{"compound": "CH3CH(CH3)OH(a) → CH3CH(CH3)O(a) + H(a) on the Mo(110) surface with a preadsorbed fluorine density of 10.7 atoms/nm²", "system": "1.12 nm² of surface per periodic cell", "method": "rev-vdW-DF2", "remark": "the layer has a lower arrangement that the search missed; the barrier may be too high, as the path starts above the reactants' lowest state", "d(O–H) at the transition state for the bond being cleaved [Å]": 1.24, "TS imaginary mode frequency with a frozen slab (absolute value) [cm^-1]": 1278, "net adsorbate charge at the transition state from Bader analysis [e]": -0.24, "ZPE correction to the forward barrier [eV]": -0.19}
{"compound": "reaction H2O* → OH* + H* on Ru(10-15) precovered with 1.2 DMPD per nm²", "system": "1.69 nm² cell, dmpd: 2,4-dimethylpentadienyl", "method": "rev-vdW-DF2", "d(O–H) at the transition state for the bond being cleaved [Å]": 1.32, "TS imaginary mode frequency with a frozen slab (absolute value) [cm^-1]": 1298, "net adsorbate charge at the transition state from Bader analysis [e]": -0.34, "ZPE correction to the forward barrier [eV]": -0.22}